Calculated properties

With HSE06, we obtain for CoF₃ (space group P3₁21) a calculated minimum direct energy gap of 4.30 eV. With r2SCAN, we obtain for CaZnGa (space group P-6m2) a T_vis of a 10 nm film of 40 %. With r2SCAN with HSE06 band edges, we obtain for antisite Pb on the U sublattice in PbUO₄ (space group Pbcm) (at the allowed chemical potentials that minimize its formation energy) a ΔH_f (E_F = E_VBM + E_g/2) of 1.24 eV. With r2SCAN with spin–orbit coupling, we obtain for MnSnGeCl6 (space group P-31c) an orbital moment of Mn for c-axis magnetisation of 0.005 Bohr magnetons and an orbital magnetic moment of manganese with spins along [1 −1 0] of 0.005 Bohr magnetons. With r2SCAN shifted to the HSE06 gap, we obtain for Li3Sr2IrO6 (space group P-1) an α at 589 nm (direct transitions only) of 9.3 per μm. Calculations on SrAg₆F₈ (space group R-3) with r2SCAN with spin–orbit coupling (remark: The undoped crystal's own electrons and holes change the coefficient by 10 μV/K or more up to 10¹⁸ per cm³ at 600 K and up to 10¹⁹ at 900 K, and the second set's often at heavier doping and lower temperature too. Those values, of which some even have their sign reversed, hang on the gap, and on giving electrons and holes the same relaxation time. r2SCAN usually makes a gap too narrow. HSE06 gives these bands a gap of 2.39 eV; The holes are so heavy that they may hop rather than move in bands, which the calculation assumes) yield a thermopower of the undoped material at 600 K assuming DOS-proportional scattering of -889 μV/K. With HSE06, we obtain for an Al dopant on a Si site adjacent to a C dopant on an O site in α-quartz SiO₂ (space group P3₂21) a pairing energy for Al_{Si} (q = -1) + C_{O} (q = +2) -> (Al_{Si}–C_{O}) (q = +1) (positive if bound) of 2.97 eV. Calculations on Rb₄UPu₃S₈ (space group R-3m) with r2SCAN+rVV10 yield an average Bader volume of Rb of 27.8 Å^3, an average Bader volume of U of 21.3 Å^3, an average Bader volume of Pu of 21.1 Å^3 and an average Bader volume of S of 32.3 Å^3. With HSE06 with spin–orbit coupling, we obtain for ThSe₂ (space group Pnma) an intrinsic Seebeck coefficient at 600 K of -2 μV/K. Calculations on MgMnPt2 (space group P4/mmm) with r2SCAN yield an electric field gradient V_zz at Pt of 16.3 ×10²¹ V/m² and a η_Q(Pt) of 0.64. Calculations on In₁₄GaBi (space group P4/mmm) with r2SCAN yield a convex hull distance ΔE_hull of 60 meV per atom. With r2SCAN shifted to the HSE06 gap, we obtain for Ba₂Ag(BO₃)₂ (space group C2/m) a refractive index n (λ = 589 nm) of 3.29. With r2SCAN with spin–orbit coupling, we obtain for 2H delafossite CuFeO₂ a MAE of 0.19 meV per magnetic atom. With r2SCAN, we obtain for Ir-193 Moessbauer spectrometry of Hf₄Ni₃Ir (space group Pmm2) an Ir quadrupole splitting of 4.10 mm/s, an electric field gradient V_zz at Ir of 26.2 ×10²¹ V/m² and a η_Q(Ir) of 0.30. With r2SCAN, we obtain for CaScTiPt₂ (space group I-4m2) an electric field gradient V_zz at Pt of -24.1 ×10²¹ V/m² and a η_Q(Pt) of 0.45. With r2SCAN+rVV10 shifted to the HSE06 gap, we obtain for C₂₆H₁₀F₂N₄S₂ (space group P-1) an α at 589 nm (direct transitions only) of 41 per μm. Calculations on Cr₂NiRu (space group I4/mmm) with r2SCAN with spin–orbit coupling yield an orbital moment of Cr for c-axis magnetisation of -0.010 Bohr magnetons and a m_orb(Cr) for M ∥ a of -0.009 Bohr magnetons. With r2SCAN, we obtain for a neutral Y vacancy in YScO3 (space group P63cm) (site 4b at 1/3 2/3 0.04, Y-rich) a formation energy without structural relaxation of 15.97 eV. With r2SCAN, we obtain for Ca3IrZn3 (space group C2/m) an electric field gradient V_zz at Ir of -10.9 ×10²¹ V/m², a η_Q(Ir) of 0.00, a size of the Ir NMR quadrupolar coupling C_Q of 215 MHz and a highest zero-field quadrupole resonance frequency of the Ir nuclei of 108 MHz. Calculations on a Cu dopant on an Al site in Al₀.₂₅Hf₀.₁₂₅O₀.₆₂₅ glass (average over sites) with HSE06 (remark: this method failed its lab check; a learned potential made the glass; the carrier often lies away from the defect) yield a transition level ε(+1/0) measured from the VBM of 1.08 eV, a transition level ε(+1/0) measured down from the CBM of 4.65 eV, a transition level ε(+1/−1) measured from the VBM of 1.21 eV and a transition level ε(+1/−1) measured down from the CBM of 4.52 eV. Calculations on CsCa₂Cr₂H₁₁ (space group I4/mmm) with r2SCAN with spin–orbit coupling yield an orbital moment of Cr for c-axis magnetisation of -0.014 Bohr magnetons and a m_orb(Cr) for M ∥ a of -0.015 Bohr magnetons. With r2SCAN, we obtain for amorphous Fe58B21Co21 (remark: a learned potential made the glass) a Young's modulus of 174.041 GPa. Calculations on V2MnGe (space group Ama2) with r2SCAN with spin–orbit coupling yield a m_orb(Mn) for M ∥ a of 0.018 Bohr magnetons and an orbital moment of Mn for c-axis magnetisation of 0.019 Bohr magnetons. Calculations on ordered Cs₀.₅K₀.₅AuTe (space group P-3m1) with r2SCAN+rVV10 yield an electric field gradient V_zz at Au of 40.0 ×10²¹ V/m², a η_Q(Au) of 0.00, a size of the Au NMR quadrupolar coupling C_Q of 529 MHz and a highest zero-field quadrupole resonance frequency of the Au nuclei of 264 MHz. With DD-RSH-CAM, we obtain for a N dopant on a S site in stannite Cu₂CdSnS₄ (space group I-42m) a transition level ε(0/−1) measured from the VBM of 1.30 eV and a transition level ε(0/−1) measured down from the CBM of 0.38 eV. With r2SCAN, we obtain for Sr₈Pt₂Au (space group C2/m) an electric field gradient V_zz at Pt of -7.21 ×10²¹ V/m², a η_Q(Pt) of 0.02, an electric field gradient V_zz at Au of -8.62 ×10²¹ V/m², a η_Q(Au) of 0.55, a size of the Au NMR quadrupolar coupling C_Q of 114 MHz and a highest zero-field quadrupole resonance frequency of the Au nuclei of 59.8 MHz. With r2SCAN with hybrid band edges, we obtain for the a-Ti₀.₈Si₀.₂O₂/gallium nitride interface (remark: a learned potential made the glass; this method failed a lab check: barrier for electrons) a CBO (Ti₀.₈Si₀.₂O₂ relative to GaN) of 1.045 eV. Calculations on FeRh₃ (space group I4/mmm) with r2SCAN with spin–orbit coupling yield a MAE/V of 0.39 MJ/m³ and a MAE of 0.13 meV per magnetic atom. Calculations on RuPd₇Pt₄ (space group P-3m1) with r2SCAN yield a Curie temperature T_C of 182 K and a mean-field ordering temperature of 255 K. Calculations on an O interstitial in cristobalite-type BAsO₄ (at the allowed chemical potentials that minimize its formation energy) with r2SCAN with HSE06 band edges yield a defect formation energy of the +3 charge state for E_F at the valence band edge of -0.16 eV and a defect formation energy of the +2 charge state for E_F at the valence band edge of 0.40 eV. Calculations on EuHBr (space group P4/nmm) with r2SCAN+U yield a Curie–Weiss temperature of -5.9 K. With r2SCAN with spin–orbit coupling, we obtain for SrYCuSe₂S (space group Cmcm) an intrinsic Seebeck coefficient along the a axis at 600 K of -448 μV/K, a S_b (undoped, 600 K) of -364 μV/K and an undoped thermopower at 600 K with ∇T along c of -327 μV/K.